Computed values

K$_{2}$YbHgF$_{6}$ [C2] by DFT-r2SCAN => charge-current spin polarization P$_{j}$ 76 %
CsTaH$_{2}$Cl$_{8}$ [P$\bar{1}$] by r2SCAN+rVV10 => electron mass 8° off the a-axis 2.2 m₀, electron mass 9° off the ab-plane normal 6.0 m₀, effective electron mass at 2° to the b* axis 16 m₀
KNa$_{2}$At$_{3}$ [I4/mmm] by r2SCAN+rVV10 => splitting of the top two valence bands 0.00 eV
C$_{4}$H$_{9}$Li$_{2}$MoNO$_{9}$ [C2/m] by r2SCAN+U+rVV10 => electron effective mass m* 30.00 m₀